First-principles data

CCSD(T)//ωB97X-D3(BJ) gives the gas-phase dissociation AlMe2(NHtBu) → AlMe(NHtBu) + CH3 (remark: not checked against measurements) a ΔE_diss(0 K) of 3.55 eV.
r²SCAN molecular dynamics predicts that the recoil ejection of MoO4 from the surface of monolayer of MoS2, then modified (S replaced by 2 O: 11.5 per nm²) (kick along the outward normal to the group MoO4 as a whole with ligands that it shared with its neighbours, which has 2 Mo-O and 3 O-Mo bonds to the surface and whose Mo lies 1.85 Å below the highest atom, 1.40 nm² cell at 0 K, one trajectory after a recoil of 24.06 eV, the departing fragment being the kicked atoms with any ligands that hung on them, less any that have broken away) has an out-of-plane kinetic energy of the departing fragment at 9.73 fs of 21.95 eV, an out-of-plane kinetic energy of the departing fragment at 20.14 fs of 18.39 eV, an out-of-plane kinetic energy of the departing fragment at 30.7 fs of 15.60 eV, an out-of-plane kinetic energy of the departing fragment at 42.78 fs of 13.52 eV, an out-of-plane kinetic energy of the departing fragment at 57.12 fs of 11.46 eV and an out-of-plane kinetic energy of the departing fragment at 69.76 fs of 9.67 eV.
rev-vdW-DF2 gives the band of the antisymmetric N-H stretch of weakly hydrogen-bonded NH2 bonded to Hf and Si (one mode per cell) at the reacting site before the step N-H* + N-HfCl3* → (N)2HfCl2* + HCl (earlier: HfCl4 binds at N-H and loses Cl as HCl) on β-Si3N4(0001) with 6.0 NH2 and 6.0 NH per nm² (1.5 nm² cell) (remark: not checked against measurements) a surface-normal component of the infrared intensity per cell of 11 km/mol.
HSE06 predicts that interstitial Hf in α-quartz GeO2 (P3121) (in the lowest form on its migration path) (remark: a rival form or path lies close; not checked against measurements) has a minimum principal component of the elastic dipole tensor, charge state +4, Fermi level at the valence band maximum (positive for expansion) of -8.0 eV, an intermediate principal value of the force dipole tensor (elastic dipole, positive for dilation of the crystal) in the +4 charge state, E_F at the valence band top of -3.6 eV and a highest principal component of the elastic dipole tensor, P_max (charge state +4, Fermi level at the valence band maximum, positive for expansion of the host) of 1.4 eV.
LAK with a full core hole on r²SCAN geometries predicts that an O atom (neighbours Ga at 1.88 Å (which has 5 O), Ga at 1.96 Å (5 O), In at 2.19 Å (6 O), In at 2.33 Å (6 O)) in non-crystalline In-Ga oxide of metal composition In:Ga = 1:5 (defect-free, quenched sample 4, 1 eV broadening, energy scale calibrated to ZnO's measured peak) (remark: such values missed their lab check; a learned potential made the glass) has an O K-edge onset energy (σ = 0.25 Mb) of 532.71 eV, a normalized first moment of the O K-edge XAS spectrum over 528–548 eV of 538.89 eV, a position of the 1st of 3 absorption peaks at the O K edge of 534.1 eV, an O K-edge XAS peak position (peak 2 of 3) of 536.9 eV and an O K-edge absorption peak energy (3rd of 3 peaks) of 541.2 eV.
RPBE//rev-vdW-DF2 predicts that CH3CHI on the (0001) surface of ruthenium precovered with 11.8 fluorine atoms per nm² (1.02 nm² cell) (remark: the same calculation in rev-vdW-DF2 missed its lab check on clean surfaces) has a formation energy relative to CH4(g), HI(g) and H2(g) of 3.40 eV and a shift in adsorption energy vs. the clean surface (positive if weaker) of 0.07 eV.
r²SCAN-D4//ωB97X-D3(BJ) gives the reactant complex of the gas-phase ligand exchange NbCp(CO)4 + AlCl3 → NbCl(CO)4 + AlCpCl2 (singlet) (remark: not checked against measurements) a H_rel (298 K, separated reactants as zero) of -73.4 kJ/mol.
RPBE gives a Ge dangling bond (backed by three Ge) near the interface of GeO2 on Ge(001) (0.9 Å into the Ge from interface 1, total charge 0, reaction: Ge-F + H2O → Ge-OH + HF) (remark: one path at one site in one model; HSE06 and r2SCAN have different tops; not checked against measurements) an E_TS − E_IS of 0.90 eV and a reverse activation energy of 0.77 eV.